Simulation summary

| compound | space group | theory | enthalpy of formation [eV atom⁻¹] |
|---|---|---|---|
| PtTi<sub>3</sub>N | #221 | DFT-r2SCAN | -1.3 |